DFT-HSE06 gives Y3TbO6 in Ia-3 (remark: 4f levels left out) a computed direct gap Eg^dir of 5.64 eV and a computed Eg^SOC of 5.60 eV. DFT-r2SCAN gives the (01-18) surface of Ti4CN3 in R-3m a surface energy γ of 1.57 J m-2. strained cells' stresses (r2SCAN+rVV10) predicts that gold(I) sulfide in Pn-3m (temperature: 600, bands: hse06, carriers: holes, doping: 19) has a longitudinal modulus used as AMSET input of 87 GPa. DFT-r2SCAN gives AuPd3La3PbO10 in Pm a volume of 14.5 Å3/atom.